DFT results

Within PBEsol on HSE06 geometries, the $\mathrm{P_{N}}$-$\mathrm{N_{i}}$ associate in wurtzite GaN (charge 0, spin 1/2, about Cs symmetry, nucleus: Ga with 4 N at 1.90 to 1.94 Å and 1 P at 2.67 Å, 2.67 Å from the atom with the most spin, mean of 2 alike) (remark: the isotropic part lacks core polarization) is found to have an isotropic ⁶⁹Ga hyperfine coupling a of 57.7 MHz and an axial ⁶⁹Ga hyperfine coupling b (A∥ = a + 2b) of 7.83 MHz.